Calculated properties

Formula; Symmetry; lab value; Functional; Result
LaRh2B2; Fddd; -; r2SCAN meta-GGA; "mass density 8.06 g/cm3; energy relative to competing phases -9 meV/atom; cohesion energy 6.20 eV/atom; density of states at the Fermi level 0.38 per eV per atom"
La3As2S; Immm; -; r2SCAN meta-GGA; "mass density 5.83 g/cm3; energy relative to competing phases -4 meV/atom; density of states at the Fermi level 0.30 per eV per atom"
Ta2ZnGa2Al3; P-4m2; -; r2SCAN meta-GGA; "mass density 8.65 g/cm3; energy relative to competing phases 19 meV/atom; cohesion energy 4.51 eV/atom; density of states at the Fermi level 0.24 per eV per atom"
Fe3Pt2; I4/mmm; -; r2SCAN meta-GGA; "mass density 13.58 g/cm3; energy relative to competing phases 26 meV/atom; cohesion energy 5.33 eV/atom; density of states at the Fermi level 0.55 per eV per atom"
HoNiAl2; Cmcm; -; r2SCAN meta-GGA; "mass density 6.63 g/cm3; density of states at the Fermi level 0.388 per eV per atom"
Pd2PbBi; Cm; -; r2SCAN+rVV10; "mass density 12.56 g/cm3; energy relative to competing phases 5 meV/atom; cohesion energy 3.93 eV/atom; density of states at the Fermi level 0.33 per eV per atom"
Ag2CdSiS4; Pmn21; -; r2SCAN meta-GGA; "mass density 4.52 g/cm3; energy relative to competing phases -13 meV/atom; cohesion energy 3.49 eV/atom"
Li2Fe5Si5O16; P1; -; r2SCAN+U; "mass density 3.22 g/cm3; energy relative to competing phases 55 meV/atom"
LuNiC2; Amm2; -; r2SCAN meta-GGA; "mass density 9.37 g/cm3; energy relative to competing phases -43 meV/atom; cohesion energy 6.47 eV/atom; density of states at the Fermi level 0.22 per eV per atom"
breyite (CaSiO3); P-1; density 2.85 g/cm³ (wollastonite, powder); r2SCAN meta-GGA; "mass density 3.08 g/cm3; energy relative to competing phases 14 meV/atom; cohesion energy 6.32 eV/atom"
Mn3Ni9Ga4; P4/mmm; -; r2SCAN meta-GGA; "mass density 8.58 g/cm3; energy relative to competing phases 7 meV/atom; cohesion energy 4.29 eV/atom; density of states at the Fermi level 0.37 per eV per atom"
NaAlH4; I41/a; density 1.27 g/cm³ (powder, over 98% pure); r2SCAN meta-GGA; "mass density 1.33 g/cm3; energy relative to competing phases -13 meV/atom; cohesion energy 2.55 eV/atom"
zinc-blende GaSb; -; density 5.6 g/cm³ (solid at its melting point), cohesive energy 580 kJ/mol (zinc blende); r2SCAN meta-GGA; "mass density 5.52 g/cm3; energy relative to competing phases -235 meV/atom; cohesion energy 2.93 eV/atom"
Ti6GeN; R-3m; -; r2SCAN meta-GGA; "mass density 5.10 g/cm3; energy relative to competing phases 84 meV/atom; cohesion energy 5.31 eV/atom; density of states at the Fermi level 0.44 per eV per atom"
LaRuGe3; I4mm; -; r2SCAN meta-GGA; "mass density 7.62 g/cm3; energy relative to competing phases -41 meV/atom; cohesion energy 5.03 eV/atom; density of states at the Fermi level 0.39 per eV per atom"
C4H2ON3ClF6; P21/c; -; r2SCAN+D4; "mass density 1.85 g/cm3; energy relative to competing phases 93 meV/atom"
Sr3Y2O6; I4/mmm; -; r2SCAN meta-GGA; "mass density 4.74 g/cm3; energy relative to competing phases 179 meV/atom; cohesion energy 6.00 eV/atom"
FeGa4Al; I4/mcm; -; r2SCAN meta-GGA; "mass density 6.34 g/cm3; energy relative to competing phases 49 meV/atom; cohesion energy 3.32 eV/atom; density of states at the Fermi level 0.33 per eV per atom"
Sr2Ca2As2O; I4/mmm; -; r2SCAN meta-GGA; "mass density 4.07 g/cm3; energy relative to competing phases -78 meV/atom; cohesion energy 4.32 eV/atom"
Zr2TiN2; C2/m; -; r2SCAN meta-GGA; "mass density 6.36 g/cm3; energy relative to competing phases 9 meV/atom; cohesion energy 6.77 eV/atom; density of states at the Fermi level 0.35 per eV per atom"
SrMnP2O7; P21/c; -; r2SCAN+U; "mass density 3.62 g/cm3; energy relative to competing phases -7 meV/atom"
YPS4; P-1; -; r2SCAN+rVV10; "mass density 2.91 g/cm3; energy relative to competing phases 15 meV/atom; cohesion energy 4.59 eV/atom"
Rb2Ba2O3; C2/m; -; r2SCAN meta-GGA; "mass density 4.53 g/cm3; energy relative to competing phases 29 meV/atom; cohesion energy 4.02 eV/atom"
MgAgBi; F-43m; -; r2SCAN+rVV10; "mass density 7.73 g/cm3; energy relative to competing phases 43 meV/atom; cohesion energy 2.64 eV/atom; density of states at the Fermi level 0.17 per eV per atom"
Heusler Co2FeGe; Fm-3m; -; DFT (PBEsol); "mass density 9.07 g/cm3; energy relative to competing phases -7 meV/atom; density of states at the Fermi level 0.90 per eV per atom"
V3CP; Cmcm; -; DFT (PBEsol); "mass density 5.92 g/cm3; energy relative to competing phases 2 meV/atom; density of states at the Fermi level 0.72 per eV per atom"
CaIrO3-type Fe2O3; -; Fe2O3 (hematite, R-3c): density 5.12 g/cm³; r2SCAN+U; "mass density 5.55 g/cm3; energy relative to competing phases 176 meV/atom"
Os3Rh; P-6m2; -; r2SCAN meta-GGA; "mass density 20.03 g/cm3; energy relative to competing phases 16 meV/atom; cohesion energy 7.44 eV/atom; density of states at the Fermi level 0.74 per eV per atom"
V4O5; I4/m; -; r2SCAN+U; "mass density 5.17 g/cm3; energy relative to competing phases 9 meV/atom"
TiRh; P4/mmm; TiRh (phase not stated): density 8.31 g/cm³; r2SCAN meta-GGA; "mass density 8.50 g/cm3; cohesion energy 5.85 eV/atom; density of states at the Fermi level 1.119 per eV per atom"
CaYMn4Ge4; P4/mmm; -; r2SCAN meta-GGA; "mass density 5.74 g/cm3; energy relative to competing phases 1 meV/atom; cohesion energy 4.01 eV/atom; density of states at the Fermi level 0.28 per eV per atom"
VTe; P4/nmm; -; r2SCAN+rVV10; "mass density 5.83 g/cm3; energy relative to competing phases 307 meV/atom; cohesion energy 4.05 eV/atom"